{"compound": "ScSe₂", "space_group": "#12", "system": "interstitial Mg", "method": "a hydrogen-like model (on r2SCAN's band mass)", "remark": "a hydrogen-like estimate", "defect's deepest level, from the nearer band edge [eV]": 0.09}
{"compound": "In6SnBr8", "space_group": "R-3", "system": "Cd on In's site", "method": "r2SCAN+rVV10, against HSE06's band edges", "defect's deepest level, from the nearer band edge [eV]": 1.20, "defect's donor level, below the conduction-band bottom [eV]": 1.20, "dopant acceptor level above the valence-band top [eV]": 1.60}
{"compound": "SnGe₇Te₈", "space_group": "#160", "system": "interstitial O", "method": "r2SCAN+rVV10, against HSE06's band edges", "defect's deepest level, from the nearer band edge [eV]": 0.06}
{"compound": "PbZrO4", "space_group": "I41/a", "system": "interstitial H", "method": "r2SCAN+rVV10, against HSE06's band edges", "defect's deepest level, from the nearer band edge [eV]": 0.31, "defect's donor level, below the conduction-band bottom [eV]": 0.31, "defect's acceptor level, above the valence-band top [eV]": 2.72, "formation energy of interstitial H⁺ at the valence-band top [eV]": -1.74}
{"compound": "SnGeO₄", "space_group": "#65", "system": "interstitial Co", "method": "r2SCAN, against HSE06's band edges", "defect's deepest level, from the nearer band edge [eV]": 1.11}
{"compound": "BeZnGe₂As₄", "space_group": "#121", "system": "interstitial Al", "method": "r2SCAN, against HSE06's band edges", "defect's deepest level, from the nearer band edge [eV]": 0.14}
{"compound": "Bi₂Mg₄O₉", "space_group": "#165", "system": "interstitial Ni", "method": "r2SCAN, against HSE06's band edges", "defect's deepest level, from the nearer band edge [eV]": 0.96}
{"compound": "pyrochlore-type Sc₂Si₂O₇", "system": "interstitial Al", "method": "r2SCAN, against HSE06's band edges", "defect's deepest level, from the nearer band edge [eV]": 1.69}